## Zr2Pd3NiAl2 in P3m1
DFT (LDA) results
near-Fermi-level density of states (DOS, window half-width ≈ 0.4 eV): 0.600 states/eV per atom

## monoclinic TaSn3SSe7 in Pm, #6, Bi_{Se} center (site 7 of 7), 14.3% Bi-doped
optB88-vdW results
remark: doubtful: the average over energy may be far from the value at the Fermi level itself, and can even change the other way
near-Fermi-level density of states (DOS, window half-width ≈ 0.4 eV): 0.271 states/eV per atom

## V4AuC2S in P-6m2, Ni substituting for V (site 2 of 2), 1 in 16
DFT (r2SCAN) results
near-Fermi-level density of states (DOS, window half-width ≈ 0.4 eV): 0.649 states/eV per atom

## cubic BaYB12 in Fm-3m, #225, La_{Ba} center, 1 out of 4
hybrid DFT (HSE06) results
near-Fermi-level density of states (DOS, window half-width ≈ 0.4 eV): 0.082 states/eV per atom